* tetragonal titanium aluminide [P4/mmm, #123], L1_0 structure, equibiaxial tension in the (001) plane, stress-free along the normal: r2SCAN (remark: run without spin, though a magnetic state lies lower at the highest stress; past the first instability in r2SCAN) length of the most stretched Ti–Ti bond at 8% biaxial strain 3.036 Å, length of the most stretched Ti–Ti bond at 9% biaxial strain 3.064 Å, length of the most stretched Ti–Ti bond at 10% biaxial strain 3.092 Å